Benchmark for La2CdO2Se2 (P42/nmc)

Band gap. Calculations give 3.43 eV with DD-r2SCANH with spin-orbit coupling, 1.97 eV with DFT-PBE, 2.60 eV with r2SCAN+rVV10, 2.57 eV with DFT (r2SCAN) and 3.03 eV with hybrid DFT (HSE06). Experiment gives 3.3 eV (tetragonal, approximate).

Density. Calculations give 6.09 g/cm³ with DFT-PBE, 6.27 g/cm³ with r2SCAN+rVV10 and 6.18 g/cm³ with DFT (r2SCAN). Experiment gives 6.239 g/cm³ (tetragonal, calculated from lattice parameters).